Compound & Symmetry & System & Method & Remark & Result \\
\hline
SrAu2ZnSn & I-4m2 & neutral Sn vacancy, 25-atom cell & DFT (r2SCAN) & - & mean outward shift of the defect site's first shell of neighbours -0.103 Å; largest shift of a host atom 0.202 Å \\
Mg2Ir5ZnB2 & P4/mbm & neutral iridium-on-zinc antisite, 40-atom cell & DFT (r2SCAN) & - & mean outward shift of the defect site's first shell of neighbours 0.021 Å; largest shift of a host atom 0.058 Å \\
triclinic Sn$_2$Ge$_2$Si$_3$ & P1 & neutral Si vacancy (site 5 of 6), 28-atom cell & DFT (PBEsol) & doubtful: a label or description may not fit the structure that was computed & mean outward shift of the defect site's first shell of neighbours -0.536 Å \\
Cr3B2 & P4/mbm & neutral Cr-on-B antisite, 30-atom cell & DFT (r2SCAN) & doubtful: the result may have an error that comes from the set-up or the analysis & mean outward shift of the defect site's first shell of neighbours 0.081 Å \\
trigonal Nb$_3$Fe$_7$CoAl & P3m1 & neutral Nb vacancy (next to 12 Fe and 4 Nb), 36-atom cell & DFT (r2SCAN) & not the ground state & mean outward shift of the defect site's first shell of neighbours -0.032 Å; largest shift of a host atom 0.144 Å \\
monoclinic Cs$_2$BaI$_4$ & C2/m & neutral Cs vacancy, 28-atom cell & DFT (r2SCAN) & - & mean outward shift of the defect site's first shell of neighbours 0.145 Å; largest shift of a host atom 0.377 Å \\
cubic TiTcPtAl & F$\bar{4}$3m & neutral Pt vacancy, 32-atom cell & DFT (r2SCAN) & - & mean outward shift of the defect site's first shell of neighbours -0.076 Å; largest shift of a host atom 0.100 Å \\
TaNb5Ir2 & P-4m2 & neutral Ir-on-Ta antisite, 32-atom cell & DFT (r2SCAN) & - & mean outward shift of the defect site's first shell of neighbours -0.009 Å; largest shift of a host atom 0.055 Å \\
rhombohedral NaZnSeH & R$\bar{3}$m & neutral Na vacancy (next to 6 Se), 32-atom cell & DFT (r2SCAN) & - & mean outward shift of the defect site's first shell of neighbours 0.048 Å; largest shift of a host atom 0.080 Å \\
Y4GaAsS2 & P2/m & neutral gallium-on-sulfur antisite (site 1 of 2), 32-atom cell & DFT (r2SCAN) & - & mean outward shift of the defect site's first shell of neighbours 0.046 Å; largest shift of a host atom 0.101 Å \\
Nb2RuIr9 & P4/mmm & neutral Nb vacancy, 48-atom cell & DFT (r2SCAN) & - & mean outward shift of the defect site's first shell of neighbours -0.013 Å; largest shift of a host atom 0.090 Å \\
monoclinic Ni$_6$AlTe$_2$ & Cm & neutral Al vacancy, 36-atom cell & DFT (r2SCAN) & - & mean outward shift of the defect site's first shell of neighbours -0.072 Å; largest shift of a host atom 0.156 Å \\
monoclinic Al$_6$PAs$_4$Sb & Pm & neutral Al vacancy (next to 3 As and 1 Sb), 24-atom cell & DFT (r2SCAN) & - & mean outward shift of the defect site's first shell of neighbours -0.171 Å; largest shift of a host atom 0.518 Å \\
V8GaC4 & P-1 & neutral C vacancy (site 1 of 2), 26-atom cell & DFT (r2SCAN) & - & mean outward shift of the defect site's first shell of neighbours -0.016 Å; largest shift of a host atom 0.095 Å \\
cubic Ba$_3$Nb$_4$O$_{12}$ & Im$\bar{3}$m & neutral O vacancy, 38-atom cell & DFT (r2SCAN) & - & mean outward shift of the defect site's first shell of neighbours 0.043 Å; largest shift of a host atom 0.045 Å \\
tetragonal YFePdSi$_2$ & I$\bar{4}$m2 & neutral Fe vacancy, 25-atom cell & DFT (r2SCAN) & - & mean outward shift of the defect site's first shell of neighbours 0.036 Å; largest shift of a host atom 0.043 Å \\
monoclinic MgSc$_6$HfN$_8$ & C2/m & neutral N vacancy (next to 1 Mg and 5 Sc), 48-atom cell & DFT (r2SCAN) & - & mean outward shift of the defect site's first shell of neighbours 0.087 Å; largest shift of a host atom 0.099 Å \\
hexagonal Y$_5$Sb$_3$ & P6$_3$/mcm & neutral Y vacancy (15-fold site), 32-atom cell & DFT (r2SCAN) & - & mean outward shift of the defect site's first shell of neighbours -0.013 Å; largest shift of a host atom 0.124 Å \\
hexagonal TiNbMo$_2$N$_4$ & P$\bar{6}$m2 & neutral Mo vacancy, 32-atom cell & DFT (PBEsol) & - & mean outward shift of the defect site's first shell of neighbours 0.029 Å; largest shift of a host atom 0.191 Å \\
NbW2Mo3Co7 & R3m & neutral Co vacancy (next to 5 Co, 4 Mo and 3 W), 52-atom cell & DFT (r2SCAN) & - & mean outward shift of the defect site's first shell of neighbours -0.043 Å; largest shift of a host atom 0.095 Å \\
hexagonal IrZnIn$_2$ & P6$_3$/mmc & neutral In vacancy, 32-atom cell & DFT (r2SCAN) & - & mean outward shift of the defect site's first shell of neighbours -0.185 Å; largest shift of a host atom 0.641 Å \\
hexagonal Ga$_3$N$_2$As & P6$_3$mc & neutral Ga vacancy (next to 3 N), 48-atom cell & DFT (r2SCAN) & - & mean outward shift of the defect site's first shell of neighbours -0.005 Å; largest shift of a host atom 2.235 Å \\
orthorhombic InGa$_2$Al$_4$P$_7$ & Imm2 & neutral Ga vacancy (site 1 of 2), 28-atom cell & DFT (r2SCAN) & - & mean outward shift of the defect site's first shell of neighbours -0.692 Å; largest shift of a host atom 2.368 Å \\
tetragonal YSnSe$_2$O & P4/nmm & neutral Se vacancy (4-fold site), 30-atom cell & r2SCAN+D3(BJ) & - & mean outward shift of the defect site's first shell of neighbours 0.062 Å; largest shift of a host atom 0.905 Å \\